Calculated properties

ScRu3Sn2 in P-3m1
functional: HSE06
remark: doubtful: it includes the strain energy of another functional's geometry
formation energy per atom: -0.63 eV per atom

YBiO<sub>3</sub> in R-3
functional: LDA
remark: doubtful: it includes the strain energy of another functional's geometry
formation energy per atom: -2.66 eV per atom

WCr in Pm-3m
functional: PBEsol
formation energy per atom: 0.03 eV per atom

BaCa<sub>2</sub>MgSe<sub>4</sub> in Cmcm
functional: WC
remark: doubtful: it includes the strain energy of another functional's geometry
formation energy per atom: -1.92 eV per atom

Ag2TlInS4 in I-4
functional: BEEF-vdW
formation energy per atom: -0.32 eV per atom

Co<sub>3</sub>Sn<sub>4</sub> in R-3m
functional: HSE06
remark: doubtful: it includes the strain energy of another functional's geometry
formation energy per atom: 0.26 eV per atom

RbVCl<sub>6</sub> in C2/m
functional: r2SCAN
formation energy per atom: -1.46 eV per atom

Y<sub>4</sub>Ni<sub>4</sub>Ga in C2/m
functional: optB88-vdW
remark: doubtful: it includes the strain energy of another functional's geometry
formation energy per atom: -0.56 eV per atom

KNa<sub>2</sub>Au<sub>3</sub>P<sub>2</sub> in R-3m
functional: PET-OMAD-S+D3(BJ) (machine-learned potential)
formation energy per atom: -0.39 eV per atom

Sr<sub>2</sub>ZnO<sub>3</sub> in C2/c
functional: r2SCAN
formation energy per atom: -2.53 eV per atom

D019 Ti<sub>3</sub>Sn
functional: r2SCAN
formation energy per atom: -0.33 eV per atom

Ti<sub>4</sub>Cu<sub>3</sub>Ag<sub>3</sub> in Amm2
functional: r2SCAN
remark: not the ground state
formation energy per atom: 0.05 eV per atom